Relaxed structures from a DFT study of As on Si's site next to N on C's site in SiC (P63mc)

They can include metastable forms and reference structures, such as a clean host or a free molecule. Learned potentials proposed many of the starting structures, and made any amorphous part.

A periodic cell (AsC199NSi199, charge +2), relaxed in r2SCAN:
400
Lattice="15.3894 0 0 -7.6947 13.3276 0 0 0 20.1543" pbc="T T T"
Si -0.001 0 -0.001
Si 3.077 0 -0.001
Si 6.156 0 -0.001
Si 9.233 0 -0.001
Si 12.311 0 -0.001
Si -1.54 2.666 -0.001
Si 1.538 2.666 -0.001
Si 4.617 2.667 -0.001
Si 7.695 2.666 -0.001
Si 10.772 2.666 -0.001
Si -3.078 5.331 -0.001
Si 0 5.332 -0.001
Si 3.078 5.332 -0.001
Si 6.155 5.332 -0.001
Si 9.233 5.331 -0.001
Si -4.617 7.997 -0.001
Si -1.539 7.997 -0.001
Si 1.539 7.997 -0.001
Si 4.616 7.997 -0.001
Si 7.694 7.997 -0.001
Si -6.157 10.662 -0.001
Si -3.078 10.662 -0.001
Si 0 10.663 -0.001
Si 3.078 10.662 -0.001
Si 6.154 10.662 -0.001
C 0 0 1.891
C 3.078 0.001 1.891
C 6.155 0.001 1.891
C 9.233 0 1.89
C 12.311 0 1.889
C -1.54 2.666 1.889
C 1.539 2.666 1.89
C 4.617 2.666 1.891
C 7.694 2.666 1.89
C 10.772 2.666 1.889
C -3.078 5.331 1.889
C 0 5.332 1.889
C 3.078 5.331 1.89
C 6.155 5.331 1.89
C 9.233 5.331 1.889
C -4.617 7.997 1.889
C -1.539 7.997 1.889
C 1.539 7.997 1.889
C 4.616 7.997 1.89
C 7.694 7.997 1.889
C -6.156 10.663 1.891
C -3.078 10.663 1.89
C 0 10.663 1.89
C 3.077 10.663 1.89
C 6.155 10.662 1.889
Si -0.002 1.778 2.515
Si 3.077 1.778 2.514
Si 6.156 1.778 2.515
Si 9.234 1.778 2.516
Si 12.311 1.777 2.516
Si -1.54 4.443 2.516
Si 1.538 4.444 2.515
Si 4.617 4.443 2.517
Si 7.695 4.444 2.516
Si 10.772 4.443 2.516
Si -3.078 7.108 2.516
Si 0 7.109 2.516
Si 3.077 7.109 2.517
Si 6.155 7.109 2.517
Si 9.233 7.108 2.516
Si -4.617 9.773 2.515
Si -1.538 9.773 2.515
Si 1.539 9.774 2.517
Si 4.616 9.774 2.517
Si 7.693 9.773 2.516
Si -6.156 12.44 2.516
Si -3.078 12.439 2.514
Si 0 12.44 2.517
Si 3.078 12.439 2.517
Si 6.154 12.439 2.516
C -0.001 1.778 4.414
C 3.078 1.778 4.419
C 6.156 1.778 4.418
C 9.234 1.778 4.415
C 12.311 1.777 4.415
C -1.539 4.443 4.414
C 1.538 4.444 4.414
C 4.616 4.441 4.42
C 7.695 4.443 4.415
C 10.772 4.443 4.414
C -3.078 7.108 4.414
C 0 7.109 4.414
C 3.078 7.108 4.416
C 6.155 7.108 4.416
C 9.233 7.109 4.414
C -4.617 9.774 4.414
C -1.539 9.773 4.414
C 1.538 9.774 4.416
C 4.616 9.774 4.415
C 7.694 9.774 4.415
C -6.154 12.441 4.421
C -3.078 12.44 4.419
C -0.002 12.441 4.42
C 3.077 12.44 4.416
C 6.155 12.439 4.415
Si 3.08 0.002 5.023
Si 6.156 0.002 5.027
Si 9.235 0.002 5.033
Si 12.31 0.001 5.033
Si 15.385 0.001 5.028
Si 1.534 2.67 5.026
Si 4.618 2.666 5.027
Si 7.699 2.669 5.031
Si 10.773 2.667 5.034
Si 13.848 2.668 5.032
Si -3.079 5.331 5.034
Si -0.002 5.333 5.033
Si 3.076 5.333 5.033
Si 6.158 5.333 5.033
Si 9.235 5.332 5.034
Si -1.539 7.995 5.033
Si 1.538 7.997 5.034
Si 4.616 7.997 5.035
Si 7.694 7.996 5.033
Si 10.772 7.994 5.032
Si -3.077 10.657 5.026
Si 0 10.661 5.033
Si 3.077 10.662 5.035
Si 6.154 10.662 5.033
Si 9.232 10.659 5.028
C -0.002 0 6.926
C 6.153 0.003 6.943
C 9.232 0.001 6.928
C 12.311 0 6.927
C -1.54 2.666 6.926
C 1.537 2.669 6.925
C 4.617 2.663 6.943
C 7.696 2.667 6.926
C 10.773 2.666 6.927
C -3.078 5.332 6.927
C -0.001 5.332 6.926
C 3.078 5.33 6.928
C 6.155 5.331 6.928
C 9.234 5.332 6.927
C -4.617 7.996 6.926
C -1.539 7.997 6.926
C 1.538 7.997 6.927
C 4.616 7.997 6.927
C 7.694 7.997 6.927
C -6.157 10.662 6.926
C -3.077 10.66 6.925
C -0.002 10.664 6.928
C 3.077 10.663 6.927
C 6.155 10.663 6.927
C 3.085 0.005 6.952
Si 1.526 0.897 7.519
Si 4.626 0.895 7.501
Si 7.705 0.895 7.549
Si 3.071 3.56 7.548
Si 6.166 3.56 7.549
Si -4.616 11.536 7.519
Si -1.538 11.543 7.548
Si 10.773 0.891 7.554
Si 13.845 0.892 7.551
Si -0.007 3.559 7.551
Si 9.238 3.557 7.554
Si 12.31 3.556 7.555
Si -1.541 6.219 7.555
Si 1.536 6.221 7.554
Si 4.617 6.222 7.555
Si 7.697 6.22 7.554
Si 10.773 6.218 7.555
Si -3.077 8.877 7.551
Si 0 8.883 7.554
Si 3.077 8.885 7.556
Si 6.154 8.884 7.555
Si 9.233 8.879 7.551
Si 7.69 11.548 7.55
Si 1.54 11.551 7.555
Si 4.615 11.551 7.555
C 1.524 0.912 9.438
N 4.651 0.909 9.437
C 7.681 0.896 9.449
C 6.155 3.54 9.449
C -4.605 11.527 9.438
C 10.769 0.891 9.452
C 13.852 0.892 9.451
C 3.083 3.537 9.45
C -0.001 3.554 9.451
C 9.233 3.555 9.452
C 12.311 3.555 9.453
C -1.54 6.22 9.452
C 1.539 6.216 9.452
C 4.617 6.217 9.452
C 7.694 6.216 9.452
C 10.772 6.22 9.453
C -3.079 8.885 9.451
C -0.004 8.888 9.452
C 3.077 8.885 9.453
C 6.155 8.884 9.452
C 9.237 8.886 9.451
C -1.552 11.565 9.45
C 1.536 11.553 9.452
C 4.615 11.552 9.452
C 7.694 11.551 9.452
Si 1.528 2.703 10.092
Si 4.624 2.718 10.089
Si 7.705 2.672 10.084
Si 10.774 2.668 10.079
Si 13.845 2.67 10.08
Si -3.079 5.331 10.078
Si -0.003 5.337 10.079
Si 3.08 5.341 10.08
Si 6.156 5.339 10.079
Si 9.235 5.332 10.079
Si -1.536 7.992 10.079
Si 1.54 7.998 10.078
Si 4.615 7.998 10.078
Si 7.69 7.994 10.078
Si 10.773 7.991 10.08
Si -3.052 10.636 10.092
Si 9.201 10.64 10.089
Si 0.009 10.66 10.08
Si 3.078 10.661 10.078
Si 6.145 10.657 10.079
As -4.653 13.308 10.096
Si -1.49 13.309 10.089
Si 1.545 13.325 10.079
Si 4.611 13.326 10.078
Si 7.659 13.311 10.089
C -0.001 0.001 11.966
C 3.088 0.007 11.998
C 6.144 0.008 11.951
C 9.231 0.002 11.964
C 12.31 0.002 11.965
C -1.54 2.666 11.966
C 1.537 2.667 11.968
C 4.617 2.652 11.951
C 7.695 2.667 11.966
C 10.772 2.667 11.966
C -3.079 5.331 11.966
C -0.002 5.331 11.965
C 3.077 5.329 11.964
C 6.156 5.329 11.964
C 9.234 5.331 11.966
C -4.617 7.997 11.966
C -1.54 7.996 11.965
C 1.538 7.997 11.965
C 4.616 7.996 11.965
C 7.695 7.996 11.965
C -6.156 10.662 11.966
C -3.078 10.661 11.968
C -0.002 10.664 11.964
C 3.077 10.663 11.965
C 6.154 10.662 11.966
Si -0.009 1.782 12.605
Si 3.072 1.811 12.619
Si 6.165 1.783 12.605
Si 9.238 1.779 12.602
Si 12.309 1.778 12.601
Si -1.542 4.445 12.601
Si 7.698 4.446 12.602
Si 10.773 4.443 12.601
Si 1.535 4.453 12.604
Si 4.618 4.453 12.598
Si -3.078 7.106 12.601
Si 0 7.109 12.601
Si 3.077 7.112 12.6
Si 6.154 7.11 12.6
Si 9.233 7.106 12.601
Si -4.618 9.764 12.605
Si -1.532 9.766 12.604
Si 1.541 9.772 12.6
Si 4.614 9.772 12.6
Si 7.686 9.767 12.603
Si -6.189 12.421 12.616
Si -3.052 12.418 12.619
Si 0.009 12.436 12.598
Si 3.078 12.438 12.6
Si 6.145 12.436 12.603
C -0.001 1.778 14.493
C 3.078 1.777 14.494
C 6.155 1.777 14.49
C 9.233 1.778 14.492
C 12.311 1.777 14.493
C -1.54 4.443 14.493
C 1.538 4.443 14.493
C 4.616 4.439 14.487
C 7.695 4.443 14.492
C 10.772 4.443 14.493
C -3.078 7.108 14.493
C -0.001 7.108 14.492
C 3.077 7.108 14.491
C 6.155 7.108 14.491
C 9.233 7.108 14.493
C -4.617 9.774 14.493
C -1.54 9.774 14.493
C 1.538 9.774 14.491
C 4.616 9.774 14.492
C 7.694 9.774 14.493
C -6.153 12.441 14.492
C -3.078 12.44 14.494
C -0.004 12.442 14.487
C 3.077 12.44 14.491
C 6.155 12.44 14.493
Si 3.078 0.001 15.125
Si 6.159 0.003 15.123
Si 9.235 0.002 15.118
Si 12.309 0.002 15.12
Si 15.384 0.003 15.122
Si 1.533 2.67 15.123
Si 4.62 2.668 15.123
Si 7.698 2.668 15.12
Si 10.773 2.667 15.119
Si 13.847 2.668 15.12
Si -3.079 5.331 15.119
Si -0.003 5.333 15.12
Si 3.077 5.333 15.119
Si 6.157 5.332 15.118
Si 9.235 5.331 15.119
Si -1.539 7.994 15.12
Si 1.538 7.997 15.119
Si 4.616 7.997 15.119
Si 7.694 7.995 15.12
Si 10.772 7.993 15.12
Si -3.078 10.656 15.123
Si 0 10.661 15.119
Si 3.077 10.662 15.119
Si 6.153 10.661 15.12
Si 9.233 10.657 15.122
C 0 0 17.005
C 3.078 0.001 17.005
C 6.155 0.001 17.005
C 9.232 0 17.004
C 12.311 0 17.005
C -1.539 2.666 17.005
C 1.539 2.666 17.006
C 4.616 2.666 17.005
C 7.694 2.666 17.005
C 10.772 2.666 17.005
C -3.078 5.331 17.005
C 0 5.331 17.005
C 3.078 5.331 17.004
C 6.155 5.331 17.004
C 9.233 5.331 17.005
C -4.617 7.997 17.005
C -1.539 7.997 17.005
C 1.539 7.997 17.005
C 4.616 7.997 17.005
C 7.694 7.997 17.005
C -6.156 10.663 17.005
C -3.078 10.663 17.006
C 0 10.663 17.004
C 3.077 10.663 17.005
C 6.155 10.662 17.005
Si 1.537 0.889 17.638
Si 4.617 0.889 17.638
Si 7.696 0.889 17.637
Si 10.772 0.889 17.637
Si 13.849 0.889 17.637
Si -0.002 3.555 17.638
Si 3.077 3.556 17.637
Si 6.156 3.555 17.637
Si 9.234 3.555 17.637
Si 12.311 3.555 17.637
Si -1.54 6.22 17.637
Si 1.539 6.22 17.636
Si 4.617 6.221 17.637
Si 7.694 6.22 17.637
Si 10.772 6.219 17.637
Si -3.078 8.884 17.638
Si 0 8.885 17.636
Si 3.077 8.886 17.637
Si 6.155 8.885 17.637
Si 9.233 8.884 17.637
Si -4.617 11.55 17.638
Si -1.538 11.55 17.637
Si 1.539 11.551 17.637
Si 4.616 11.551 17.637
Si 7.693 11.55 17.638
C 1.539 0.889 19.531
C 4.616 0.889 19.532
C 7.694 0.889 19.531
C 10.772 0.889 19.531
C 13.85 0.888 19.531
C 0 3.554 19.531
C 3.078 3.554 19.531
C 6.155 3.554 19.531
C 9.233 3.554 19.531
C 12.311 3.554 19.531
C -1.539 6.22 19.531
C 1.539 6.22 19.531
C 4.616 6.22 19.531
C 7.694 6.22 19.531
C 10.772 6.22 19.531
C -3.078 8.886 19.531
C 0 8.886 19.531
C 3.078 8.886 19.531
C 6.155 8.885 19.531
C 9.233 8.886 19.531
C -4.617 11.551 19.531
C -1.539 11.551 19.531
C 1.538 11.551 19.531
C 4.616 11.551 19.531
C 7.694 11.551 19.531

A periodic cell (AsC199NSi199, charge +1, net moment 1 μB), relaxed in r2SCAN:
400
Lattice="15.3894 0 0 -7.6947 13.3276 0 0 0 20.1543" pbc="T T T"
Si 0 0 0.001
Si 3.077 0 0.001
Si 6.155 0 0.001
Si 9.233 0 -0.001
Si 12.311 0 -0.001
Si -1.54 2.666 0.001
Si 1.539 2.666 0.003
Si 4.616 2.666 0.003
Si 7.694 2.666 0.001
Si 10.772 2.665 -0.001
Si -3.078 5.331 -0.001
Si -0.001 5.332 0
Si 3.077 5.333 0.001
Si 6.155 5.332 0
Si 9.233 5.331 -0.001
Si 1.538 7.998 -0.001
Si 4.616 7.998 -0.001
Si -6.157 10.662 -0.001
Si -3.078 10.662 -0.001
Si 0 10.662 -0.002
Si 6.155 10.662 -0.002
C -1.539 2.664 1.89
C 1.54 2.662 1.894
C 4.615 2.662 1.894
C 7.694 2.664 1.89
C 10.772 2.664 1.889
C 0 5.329 1.889
C 3.077 5.33 1.89
C 6.155 5.329 1.889
C 9.233 5.329 1.888
C 12.311 5.329 1.888
C -1.539 7.994 1.887
C 1.539 7.996 1.888
C 4.616 7.996 1.888
C 7.694 7.994 1.887
C 10.772 7.994 1.887
C -3.078 10.66 1.89
C 0 10.661 1.888
C 3.077 10.661 1.888
C 6.155 10.661 1.888
C 9.233 10.66 1.89
C -7.694 13.326 1.891
C -4.617 13.324 1.892
C -1.541 13.326 1.891
C 1.538 13.326 1.889
C 4.617 13.326 1.889
Si -0.001 1.775 2.519
Si 3.077 1.771 2.525
Si 6.155 1.775 2.519
Si 9.233 1.775 2.518
Si 12.311 1.775 2.518
Si -1.539 4.441 2.518
Si 1.539 4.441 2.518
Si 4.616 4.441 2.518
Si 7.694 4.441 2.518
Si 10.772 4.44 2.518
Si -3.078 7.105 2.516
Si 0.001 7.106 2.517
Si 3.077 7.107 2.517
Si 6.154 7.106 2.516
Si 9.233 7.105 2.516
Si -4.617 9.769 2.515
Si -1.538 9.77 2.515
Si 1.539 9.773 2.517
Si 4.616 9.773 2.517
Si 7.692 9.77 2.515
Si -6.156 12.436 2.52
Si -3.079 12.436 2.52
Si 0 12.437 2.517
Si 3.077 12.438 2.517
Si 6.155 12.437 2.517
C 0 1.774 4.416
C 3.077 1.763 4.43
C 6.154 1.774 4.416
C 9.233 1.775 4.415
C 12.312 1.775 4.415
C -1.538 4.439 4.415
C 1.54 4.439 4.415
C 4.614 4.439 4.415
C 7.693 4.439 4.415
C 10.772 4.439 4.414
C -3.077 7.103 4.413
C 0.002 7.104 4.413
C 3.077 7.106 4.414
C 6.153 7.104 4.413
C 9.232 7.103 4.413
C -4.617 9.767 4.412
C -1.536 9.767 4.411
C 1.539 9.772 4.414
C 4.616 9.772 4.414
C 7.691 9.767 4.411
C -6.156 12.433 4.422
C -3.079 12.433 4.422
C -0.001 12.436 4.415
C 3.077 12.437 4.414
C 6.156 12.436 4.415
Si 1.538 2.664 5.036
Si 4.617 2.664 5.036
Si 7.694 2.663 5.036
Si 10.772 2.663 5.036
Si 13.85 2.663 5.036
Si 0.001 5.328 5.035
Si 3.077 5.33 5.036
Si 6.154 5.328 5.035
Si 9.233 5.326 5.035
Si 12.312 5.326 5.035
Si -1.537 7.989 5.032
Si 1.539 7.995 5.035
Si 4.616 7.995 5.035
Si 7.691 7.989 5.032
Si 10.772 7.988 5.032
Si -3.074 10.65 5.026
Si 0 10.659 5.034
Si 3.077 10.661 5.036
Si 6.154 10.659 5.034
Si 9.229 10.65 5.026
Si -1.538 13.325 5.033
Si 1.539 13.326 5.035
Si 4.616 13.326 5.035
Si 7.692 13.325 5.033
Si -4.617 13.311 5.051
C -1.538 2.662 6.928
C 1.541 2.663 6.928
C 4.614 2.663 6.928
C 7.692 2.662 6.928
C 10.772 2.661 6.927
C 0.003 5.327 6.925
C 3.077 5.331 6.927
C 6.152 5.327 6.925
C 9.232 5.324 6.926
C 12.313 5.324 6.926
C -1.534 7.985 6.922
C 1.539 7.996 6.926
C 4.616 7.996 6.926
C 7.689 7.985 6.922
C 10.772 7.985 6.924
C -3.07 10.641 6.919
C 9.225 10.641 6.919
C -0.002 10.659 6.926
C 3.077 10.661 6.927
C 6.157 10.659 6.926
C -7.695 13.325 6.928
C -1.54 13.325 6.928
C 1.538 13.325 6.926
C 4.617 13.325 6.926
C -4.617 13.29 6.984
Si 1.531 0.891 7.543
Si 4.623 0.891 7.543
Si -3.073 8.86 7.549
Si 9.227 8.86 7.549
Si -4.617 11.473 7.532
Si -1.541 11.546 7.545
Si 7.696 11.546 7.545
Si 7.697 0.887 7.555
Si 10.772 0.886 7.556
Si 13.847 0.887 7.555
Si 9.233 3.549 7.557
Si 12.311 3.549 7.557
Si -0.002 3.555 7.557
Si 3.077 3.558 7.556
Si 6.156 3.555 7.557
Si -1.537 6.211 7.555
Si 1.538 6.22 7.556
Si 4.616 6.22 7.556
Si 7.692 6.211 7.555
Si 10.772 6.207 7.555
Si 0 8.88 7.554
Si 3.077 8.885 7.556
Si 6.155 8.88 7.554
Si 1.538 11.549 7.555
Si 4.617 11.549 7.555
N -4.617 11.196 9.317
C -3.066 8.84 9.447
C 9.221 8.84 9.447
C -1.58 11.551 9.444
C 7.734 11.551 9.444
C 7.692 0.886 9.453
C 10.772 0.885 9.453
C 13.852 0.886 9.453
C 1.488 0.954 9.45
C 4.667 0.954 9.45
C 9.233 3.547 9.453
C 12.312 3.547 9.453
C -0.008 3.567 9.454
C 3.077 3.569 9.457
C 6.162 3.567 9.454
C -1.538 6.209 9.451
C 1.537 6.226 9.454
C 4.618 6.226 9.454
C 7.693 6.209 9.451
C 10.772 6.202 9.451
C -0.004 8.885 9.451
C 3.077 8.888 9.452
C 6.159 8.885 9.451
C 1.53 11.551 9.451
C 4.625 11.551 9.451
Si -3.078 10.594 10.048
Si 9.233 10.594 10.048
Si 9.235 -0.001 10.077
Si 12.309 -0.001 10.077
As 3.077 0.12 10.136
Si -1.54 2.667 10.079
Si 1.529 2.722 10.094
Si 4.625 2.722 10.094
Si 7.695 2.667 10.079
Si 10.772 2.661 10.077
Si -0.002 5.34 10.079
Si 3.077 5.35 10.08
Si 6.157 5.34 10.079
Si 9.231 5.322 10.077
Si 12.313 5.322 10.077
Si -1.53 7.976 10.076
Si 1.539 8.003 10.076
Si 4.616 8.003 10.076
Si 7.684 7.976 10.076
Si 10.772 7.968 10.074
Si -0.011 10.659 10.073
Si 3.077 10.663 10.076
Si 6.165 10.659 10.073
Si -1.522 13.323 10.086
Si 7.677 13.323 10.086
C -6.135 10.673 11.932
C -3.1 10.673 11.932
C 0.003 0.005 11.967
C 6.152 0.005 11.967
C 9.232 0.003 11.965
C 12.312 0.003 11.965
C -1.538 2.668 11.967
C 1.536 2.684 11.976
C 4.618 2.684 11.976
C 7.693 2.668 11.967
C 10.772 2.666 11.966
C -3.078 5.33 11.965
C -0.003 5.34 11.968
C 3.077 5.342 11.97
C 6.157 5.34 11.968
C 9.233 5.33 11.965
C -1.542 7.999 11.964
C 1.537 8.003 11.965
C 4.618 8.003 11.965
C 7.696 7.999 11.964
C 10.772 7.994 11.962
C -0.007 10.668 11.96
C 3.077 10.667 11.964
C 6.162 10.668 11.96
C 3.077 0.045 12.057
Si -0.002 1.788 12.605
Si 3.077 1.834 12.636
Si 6.157 1.788 12.604
Si 9.234 1.78 12.599
Si 12.311 1.78 12.599
Si -1.54 4.447 12.6
Si 7.694 4.447 12.6
Si 10.772 4.443 12.598
Si 1.535 4.463 12.607
Si 4.619 4.463 12.607
Si -3.078 7.106 12.597
Si -0.001 7.116 12.6
Si 3.077 7.119 12.6
Si 6.156 7.115 12.6
Si 9.233 7.106 12.597
Si -4.617 9.768 12.593
Si -1.544 9.776 12.585
Si 1.537 9.778 12.595
Si 4.617 9.778 12.595
Si 7.698 9.776 12.585
Si -6.172 12.437 12.61
Si -3.062 12.437 12.61
Si 0.003 12.442 12.599
Si 3.077 12.442 12.598
Si 6.152 12.442 12.599
C 0.002 1.782 14.496
C 3.077 1.796 14.515
C 6.153 1.782 14.496
C 9.232 1.78 14.493
C 12.312 1.78 14.493
C -1.539 4.446 14.493
C 7.694 4.446 14.493
C 10.772 4.444 14.492
C 1.538 4.452 14.499
C 4.617 4.452 14.499
C -3.079 7.11 14.49
C -0.002 7.114 14.493
C 3.077 7.115 14.493
C 6.156 7.114 14.493
C 9.234 7.11 14.49
C -4.617 9.776 14.486
C -1.546 9.78 14.481
C 1.537 9.779 14.489
C 4.618 9.779 14.489
C 7.701 9.78 14.481
C -6.156 12.442 14.494
C -3.079 12.442 14.494
C -0.002 12.444 14.491
C 3.077 12.443 14.491
C 6.157 12.444 14.491
Si -0.003 0.005 15.12
Si 3.077 0.009 15.121
Si 6.157 0.005 15.12
Si 9.234 0.004 15.117
Si 12.31 0.004 15.117
Si -1.541 2.67 15.119
Si 1.534 2.678 15.13
Si 4.621 2.678 15.13
Si 7.695 2.67 15.119
Si 10.772 2.668 15.117
Si -3.079 5.333 15.117
Si -0.003 5.338 15.12
Si 3.077 5.34 15.122
Si 6.158 5.338 15.12
Si 9.234 5.333 15.117
Si -4.617 7.997 15.115
Si -1.542 8.001 15.113
Si 1.538 8.002 15.117
Si 4.617 8.002 15.117
Si 7.697 8.001 15.113
Si -6.154 10.663 15.118
Si -3.08 10.663 15.118
Si -0.003 10.666 15.113
Si 3.077 10.666 15.115
Si 6.157 10.666 15.113
C 0 0.002 17.006
C 3.077 0.004 17.006
C 6.154 0.002 17.006
C 9.233 0.002 17.004
C 12.312 0.002 17.004
C -1.539 2.668 17.007
C 1.537 2.671 17.013
C 4.618 2.671 17.013
C 7.694 2.668 17.007
C 10.772 2.667 17.005
C -3.079 5.333 17.005
C -0.001 5.335 17.007
C 3.077 5.335 17.008
C 6.156 5.335 17.007
C 9.233 5.333 17.004
C -4.617 7.999 17.003
C -1.541 8 17.002
C 1.538 8 17.005
C 4.617 8 17.005
C 7.695 8 17.002
C -6.155 10.664 17.004
C -3.079 10.664 17.004
C -0.002 10.664 17.001
C 3.077 10.664 17.003
C 6.157 10.664 17.001
Si 1.538 0.892 17.639
Si 4.617 0.892 17.639
Si 7.695 0.891 17.637
Si 10.772 0.89 17.636
Si 13.849 0.891 17.637
Si -0.003 3.558 17.641
Si 3.077 3.559 17.641
Si 6.157 3.558 17.641
Si 9.234 3.556 17.636
Si 12.31 3.556 17.636
Si -1.541 6.223 17.635
Si 1.538 6.223 17.637
Si 4.617 6.223 17.637
Si 7.695 6.223 17.635
Si 10.772 6.221 17.635
Si -3.079 8.886 17.635
Si -0.001 8.887 17.634
Si 3.077 8.888 17.635
Si 6.156 8.887 17.634
Si 9.234 8.886 17.635
Si -4.617 11.553 17.637
Si -1.54 11.552 17.636
Si 1.538 11.552 17.634
Si 4.617 11.552 17.634
Si 7.694 11.552 17.636
C 1.539 0.889 19.533
C 4.616 0.889 19.533
C 7.694 0.889 19.532
C 10.772 0.888 19.531
C 13.851 0.889 19.532
C -0.001 3.555 19.535
C 3.077 3.555 19.535
C 6.155 3.555 19.535
C 9.233 3.554 19.531
C 12.311 3.554 19.531
C -1.54 6.22 19.53
C 1.538 6.221 19.532
C 4.617 6.221 19.532
C 7.695 6.22 19.53
C 10.772 6.22 19.53
C -3.079 8.886 19.53
C -0.001 8.886 19.529
C 3.077 8.886 19.53
C 6.156 8.886 19.529
C 9.233 8.886 19.53
C -4.617 11.551 19.531
C -1.54 11.551 19.53
C 1.538 11.551 19.529
C 4.617 11.551 19.529
C 7.695 11.551 19.53
Si -4.617 7.996 20.152
Si -1.539 7.997 20.152
Si 7.694 7.997 20.152
Si 3.077 10.662 20.152
